Calculated properties

Compound; Symmetry; System; Functional; Remark; Result
Nb; -; vacancy-mediated vanadium diffusion on the Nb sublattice, path: the lowest for long-range travel; PBEsol; "this method makes the host too soft in shear; an unconfirmed saddle; this method missed its lab check"; "migration barrier at a hydrostatic volumetric strain of -1.5% 0.898 eV; migration barrier at a hydrostatic volumetric strain of +1.5% 0.855 eV; activation energy for migration in the most favorable orientation, (110) biaxial strain of -2% 0.817 eV; activation energy for migration in the most favorable orientation, (110) biaxial strain of +2% 0.816 eV; diffusion barrier for the most favourable orientation under uniaxial [100] loading, strain -1% 0.877 eV; diffusion barrier for the most favourable orientation under uniaxial [100] loading, strain +1% 0.874 eV"
CaF2; Fm-3m, no. 225; migration of the He interstitial, path: the lowest for long-range travel, charge 0; r2SCAN; not checked against measurements; "migration barrier at a hydrostatic volumetric strain of -1.5% 1.606 eV; migration barrier at a hydrostatic volumetric strain of +1.5% 1.501 eV; activation energy for migration in the most favorable orientation, (001) biaxial strain of -2% 1.623 eV; diffusion barrier for the most favourable orientation under uniaxial [110] loading, strain -1% 1.557 eV; diffusion barrier for the most favourable orientation under uniaxial [110] loading, strain +1% 1.529 eV"
rhombohedral LaAlO3; -; diffusion of the F_O-V_O complex, path: the lowest for long-range travel, charge +1; r2SCAN; "rough, as the host's stress is far from linear; a rival form or path lies close; the pair may not be bound; an unconfirmed saddle; not checked against measurements"; "migration barrier at a hydrostatic volumetric strain of -1.5% 3.033 eV; migration barrier at a hydrostatic volumetric strain of +1.5% 2.777 eV; migration energy at +2% biaxial strain in the (001) plane 2.736 eV"
zircon (ZrSiO4); -; migration of the H interstitial, path: the lowest for long-range travel, charge -1; r2SCAN; not checked against measurements; "migration barrier at a hydrostatic volumetric strain of -1.5% 0.359 eV; migration barrier at a hydrostatic volumetric strain of +1.5% 0.389 eV; migration energy at -2% biaxial strain in the (001) plane 0.379 eV; migration energy at +2% biaxial strain in the (001) plane 0.338 eV; diffusion barrier for the most favourable orientation under uniaxial [100] loading, strain -1% 0.403 eV; diffusion barrier for the most favourable orientation under uniaxial [100] loading, strain +1% 0.391 eV"
ZnO; -; migration of the Ni interstitial, path: the lowest for long-range travel within one plane, charge +2; r2SCAN; "a rival form or path lies close; the supercell may bias an open shell's anisotropy; not checked against measurements"; "migration barrier at a hydrostatic volumetric strain of -1.5% 1.231 eV; migration barrier at a hydrostatic volumetric strain of +1.5% 1.062 eV; migration energy at -2% biaxial strain in the (001) plane 1.219 eV; migration energy at +2% biaxial strain in the (001) plane 1.057 eV; diffusion barrier for the most favourable orientation under uniaxial [100] loading, strain -1% 1.137 eV; diffusion barrier for the most favourable orientation under uniaxial [100] loading, strain +1% 1.123 eV"
theta-Al2O3; -; diffusion of the Hf_Al-V_Al complex, path: the lowest for long-range travel along one line, charge -2; r2SCAN; "a rival form or path lies close; not checked against measurements"; "migration barrier at a hydrostatic volumetric strain of -1.5% 2.542 eV; migration barrier at a hydrostatic volumetric strain of +1.5% 2.543 eV; migration energy at -2% biaxial strain in the (001) plane 2.392 eV; migration energy at +2% biaxial strain in the (001) plane 2.610 eV; migration barrier E_m, uniaxially stressed along [100] to -1% strain 2.539 eV; migration barrier E_m, uniaxially stressed along [100] to +1% strain 2.550 eV"
wurtzite BeO; P63mc; S migration by the interstitial mechanism, path: the lowest for long-range travel along one line, charge +2; r2SCAN; "a rival form or path lies close; not checked against measurements"; "migration barrier at a hydrostatic volumetric strain of -1.5% 0.752 eV; migration barrier at a hydrostatic volumetric strain of +1.5% 0.681 eV; migration energy at -2% biaxial strain in the (001) plane 0.955 eV; migration energy at +2% biaxial strain in the (001) plane 0.553 eV; diffusion barrier for the most favourable orientation under uniaxial [100] loading, strain -1% 0.759 eV; diffusion barrier for the most favourable orientation under uniaxial [100] loading, strain +1% 0.687 eV"
cubic Y2O3; Ia-3; La migration by the interstitial mechanism, path: the lowest for long-range travel, charge +3; r2SCAN; not checked against measurements; "migration barrier at a hydrostatic volumetric strain of -1.5% 2.067 eV; migration barrier at a hydrostatic volumetric strain of +1.5% 1.870 eV; activation energy for migration in the most favorable orientation, (001) biaxial strain of -2% 1.977 eV; activation energy for migration in the most favorable orientation, (001) biaxial strain of +2% 1.632 eV; diffusion barrier for the most favourable orientation under uniaxial [110] loading, strain -1% 1.938 eV; diffusion barrier for the most favourable orientation under uniaxial [110] loading, strain +1% 1.875 eV"
GaP; -; migration of the Ni interstitial, path: the lowest for long-range travel, charge 0; r2SCAN; not checked against measurements; "migration barrier at a hydrostatic volumetric strain of -1.5% 0.655 eV; migration barrier at a hydrostatic volumetric strain of +1.5% 0.674 eV; activation energy for migration in the most favorable orientation, (001) biaxial strain of -2% 0.625 eV; diffusion barrier for the most favourable orientation under uniaxial [110] loading, strain -1% 0.646 eV; diffusion barrier for the most favourable orientation under uniaxial [110] loading, strain +1% 0.657 eV"
MgO; -; migration of the Ar interstitial, path: the lowest for long-range travel, charge 0; r2SCAN; "a rival form or path lies close; not checked against measurements"; "migration barrier at a hydrostatic volumetric strain of -1.5% 0.510 eV; migration barrier at a hydrostatic volumetric strain of +1.5% 0.470 eV; activation energy for migration in the most favorable orientation, (001) biaxial strain of -2% 0.052 eV; diffusion barrier for the most favourable orientation under uniaxial [110] loading, strain -1% 0.407 eV; diffusion barrier for the most favourable orientation under uniaxial [110] loading, strain +1% 0.273 eV"